Q: What does r²SCAN+rVV10//rev-vdW-DF2 give for the elementary step Mo(C2H5)F* + * → MoF* + C2H5* on Mo(110) (remark: the same calculation in rev-vdW-DF2 missed its lab check)?
A: The activation barrier relative to the adsorbed reactant is 0.62 eV.

Task: estimate the r²SCAN+rVV10//rev-vdW-DF2 result for the reaction Ru(C2H5)Cp(CO)2* → RuCp(CO)2* + C2H5* on Ru(0001) precovered with 5.0 O per nm² (lateral cell area: 1.59 nm²) (remark: the same calculation in rev-vdW-DF2 missed its lab check on clean surfaces' barriers).
Answer: activation barrier relative to the adsorbed reactant 0.67 eV, transition-state energy relative to the gas-phase reactant -1.93 eV and TS energy shift, covered minus clean surface, gas-referenced 0.98 eV